According to RPBE, an ordered alloy with Si on 1 of 8 Ti sites in TiN (space group Fm-3m) (neutral Ti7SiN8 cell of symmetry Fm-3m) has a mean lattice constant a (of the host's cell) of 4.246 Å.

At the RPBE level, an ordered substitutional alloy with Ca occupying 1/16 of the W sites in W (space group Im-3m) (charge-neutral W15Ca cell with Pm-3m symmetry) shows a mean lattice constant a (of the host's cell) of 3.217 Å.

According to RPBE, an ordered substitutional alloy with Ca occupying 1/16 of the Cu sites in Cu (space group Fm-3m) (neutral Cu15Ca cell, space group Im-3m) has a mean lattice constant a (of the host's cell) of 3.777 Å.

According to RPBE, an ordered substitutional alloy with Ge occupying 1/8 of the Ga sites in GaN (space group P63mc) (B4 parent lattice, cell formula Ga7GeN8, cell symmetry P3m1, total charge 0) has a mean lattice constant a (of the host's cell) of 3.266 Å and a mean lattice constant c (of the host's cell) of 5.339 Å.